Simulation summary

Formula  Space group  Method  Result
tetragonal CaPtAuAl₂  P4/nmm, tetragonal  GGA-PBEsol  lowest zone-center optical phonon frequency (negative if imaginary) 46.80 cm-1
triclinic La₃AuS₆  P1̄, triclinic  SevenNet-0 (machine-learned potential)  lowest zone-center optical phonon frequency (negative if imaginary) 37.14 cm-1
hexagonal Hf₃Ir₃GaGe₂  P6̄2m, hexagonal  GGA-PBEsol  lowest zone-center optical phonon frequency (negative if imaginary) -41.76 cm-1
orthorhombic Al₅AsSb₄  Imm2, orthorhombic  GGA-PBEsol  lowest zone-center optical phonon frequency (negative if imaginary) 53.65 cm-1
rhombohedral Mn₂Fe₂Co  R3m, rhombohedral  MEAM (force field)  lowest zone-center optical phonon frequency (negative if imaginary) 62.29 cm-1
tetragonal Rb₂MgCl₂Br₂  I4/mmm, tetragonal  GGA-PBEsol  lowest zone-center optical phonon frequency (negative if imaginary) 47.75 cm-1; mean high-frequency relative permittivity 2.863; mean long-wavelength refractive index 1.692; birefringence (ne − no) 0.006
monoclinic TaWS₂Se₂  Cm, monoclinic  rVV10  lowest zone-center optical phonon frequency (negative if imaginary) 86.63 cm-1
hexagonal Ti₄InGeN₂  P6̄m2, hexagonal  PET-OMAD-S (machine-learned potential)  lowest zone-center optical phonon frequency (negative if imaginary) 73.30 cm-1
orthorhombic Cu₃BiSe₄  Pmn2₁, orthorhombic  GGA-PBEsol  lowest zone-center optical phonon frequency (negative if imaginary) 24.76 cm-1
W2RuIr4Cu  P3m1  GGA-PBEsol  lowest zone-center optical phonon frequency (negative if imaginary) 45.74 cm-1
tetragonal Ti₄CrPd₃  P4/mmm, tetragonal  MACE-MPA-0 (machine-learned potential)  lowest zone-center optical phonon frequency (negative if imaginary) 56.55 cm-1
tetragonal FrLiPo  P4/nmm, tetragonal  PET-MAD-S 1.6 (machine-learned potential)  lowest zone-center optical phonon frequency (negative if imaginary) 31.14 cm-1